First-principles data

crystal; symmetry; system; theory; remark; top optical phonon [cm⁻¹]
CdZnSe2; P3m1; -; PET-OMAD-S (machine-learned potential); without LO-TO splitting; 208
trigonal TaTi2C2N; P-3m1; -; r²SCAN; without LO-TO splitting; 661
TaGa2; P6/mmm; -; PET-OMAD-S (machine-learned potential); without LO-TO splitting; 223
Lu; P63/mmc; +2% uniaxial strain along [0001], other dimensions held; PET-OMAD-S (machine-learned potential); without LO-TO splitting; 104